We ran r2SCAN+rVV10 on an inhibitor layer of benzotriazole (bound by benzotriazole → C6H5N3*) on W(110) (clean surface) (surface cell area 1.48 nm², 0.7 molecules nm⁻²) (remark: sensitive to the site) and found that its mean C-W bond length to the surface is 2.43 angstrom, its mean N-W bond length to the surface is 2.14 angstrom, its mean Bader charge of the largest adsorbed fragment of a molecule is -2.75 e and its μ_cell(inhibited) − μ_cell(uninhibited), positive for the positive end outward is 0.50 e Å.